DFT results

When TiOCl₂ (C2/m, No. 12) is calculated with r2SCAN+rVV10, the magnetic moment per atom is 0.00 μB/atom.